DFT results

Q: What does PBEsol on HSE06 geometries give for a Mo dopant on an In site adjacent to a Mg dopant on an In site in c-In2O3 (charge +1, spin 1/2, on the In site with 6 O at a mean 2.18 Å and the In site with 6 O at a mean 2.19 Å, about C1 symmetry, nucleus: In with 6 O at 2.12 to 2.29 Å, 3.34 Å from the atom with the most spin) (remark: the isotropic part lacks core polarization)?
A: The Fermi contact hyperfine parameter a of ¹¹⁵In is 502 MHz and the b(¹¹⁵In) (A∥ = a + 2b) is 5.76 MHz.